{"compound": "Ti2TaMo3", "space_group": "P2/m", "method": "SevenNet-0 (machine-learned potential)", "enthalpy of formation [eV atom⁻¹]": -0.24}
{"compound": "Pt2PdGa", "space_group": "Fmmm", "method": "HSE06 hybrid DFT", "enthalpy of formation [eV atom⁻¹]": -0.61}
{"compound": "CdGa4Bi4Te", "space_group": "R3m", "method": "DFT-LDA", "remark": "doubtful: it includes the strain energy of another functional's geometry", "enthalpy of formation [eV atom⁻¹]": -0.01}
{"compound": "CdBi3N", "space_group": "Pm-3m", "method": "AM05", "enthalpy of formation [eV atom⁻¹]": 0.50}
{"compound": "HgCd6SeTe6", "space_group": "R3m", "method": "TM", "remark": "doubtful: it includes the strain energy of another functional's geometry", "enthalpy of formation [eV atom⁻¹]": -0.30}
{"compound": "Na2ScO6Cl", "space_group": "R-3", "method": "SCAN+rVV10", "enthalpy of formation [eV atom⁻¹]": -1.30}
{"compound": "CuInSn", "space_group": "P21/m", "method": "DFT (PBEsol)", "enthalpy of formation [eV atom⁻¹]": 0.00}
{"compound": "ordered Ge0.3Si0.7", "space_group": "R3m", "method": "DFT (PBEsol)", "enthalpy of formation [eV atom⁻¹]": 0.01}
{"compound": "Ti2Si", "space_group": "I4/mcm", "method": "vdW-DF3-opt1", "enthalpy of formation [eV atom⁻¹]": -0.68}
{"compound": "Zn3ScS4", "space_group": "Cmmm", "method": "r2SCAN meta-GGA", "enthalpy of formation [eV atom⁻¹]": -1.03}
{"compound": "Zr2AuGa", "space_group": "P4/mmm", "method": "AM05", "enthalpy of formation [eV atom⁻¹]": -0.59}
{"compound": "CdHg4Se5", "space_group": "I-4", "method": "PET-OMAD-S (machine-learned potential)", "enthalpy of formation [eV atom⁻¹]": -0.27}
{"compound": "Ga2In2AsSb3", "space_group": "R3m", "method": "MACE-MPA-0 (machine-learned potential)", "enthalpy of formation [eV atom⁻¹]": -0.13}
{"compound": "BaInAu2Zn", "space_group": "I-4m2", "method": "HSE06 hybrid DFT", "enthalpy of formation [eV atom⁻¹]": -0.52}
{"compound": "CsBiS2", "space_group": "R-3m", "method": "PET-OMat-S (machine-learned potential)", "enthalpy of formation [eV atom⁻¹]": -0.76}
{"compound": "magnesium metatitanate", "space_group": "R32", "method": "WC", "remark": "doubtful: it includes the strain energy of another functional's geometry", "enthalpy of formation [eV atom⁻¹]": -2.77, "experimental value": "MgTiO3 (geikielite, R-3): formation enthalpy -375.8 kcal/mol"}
{"compound": "AlPTeSe3", "space_group": "P1", "method": "RPA@r2SCAN", "enthalpy of formation [eV atom⁻¹]": -0.39}
{"compound": "W5Ti3", "space_group": "Pm", "method": "r2SCAN meta-GGA", "enthalpy of formation [eV atom⁻¹]": 0.07}
{"compound": "CrIr3", "space_group": "P2/m", "method": "optB88-vdW", "remark": "not the ground state; doubtful: it includes the strain energy of another functional's geometry", "enthalpy of formation [eV atom⁻¹]": -0.12}
{"compound": "KNaZn2P2", "space_group": "P-3m1", "method": "PET-OMAD-S+D3(BJ) (machine-learned potential)", "enthalpy of formation [eV atom⁻¹]": -0.42}
{"compound": "W2SeSTe2", "space_group": "Pm", "method": "optPBE-vdW", "enthalpy of formation [eV atom⁻¹]": -0.33}
{"compound": "CsKCd2SPo2", "space_group": "Cm", "method": "HSE06 hybrid DFT", "enthalpy of formation [eV atom⁻¹]": -0.85}
{"compound": "Ca2MgIn3Zn4", "space_group": "C222", "method": "r2SCAN+rVV10", "remark": "doubtful: it includes the strain energy of another functional's geometry", "enthalpy of formation [eV atom⁻¹]": -0.31}
{"compound": "ordered Ru2Ge0.5Si0.5", "space_group": "P4/mmm", "method": "PET-OMat-S (machine-learned potential)", "enthalpy of formation [eV atom⁻¹]": 0.08}